{"compound": "ZnCd₃Te₄", "space_group": "P4̄3m, #215", "method": "Stillinger-Weber (force field)", "formation energy referenced to the F4̄3m phases of CdTe and ZnTe [meV/atom]": 7.734}
{"compound": "ZnCdTe₂", "space_group": "P4̄m2, #115", "method": "DFT-r2SCAN", "remark": "doubtful: it includes the strain energy of another functional's geometry", "formation energy referenced to the F4̄3m phases of CdTe and ZnTe [meV/atom]": 12.49}